Computed values

a free-standing (001) slab of polar orthorhombic (Pca21) Hf0.5Zr0.5O2 with 6 cation layers (P along c, Hf/Zr alternating planes, 1×2, +P face capped with 2 OH⁻ and −P face with 2 H⁺, 2×Sc_Hf and 1×V_O per 53 Å² cell, dopants in the topmost cation layer at the H⁺-capped −P face) was studied in PBEsol on r2SCAN+rVV10 geometries (remark: not checked against measurements), where its solution energy (taking up bixbyite Sc2O3 and giving off monoclinic HfO2) equals -0.281 eV per Sc.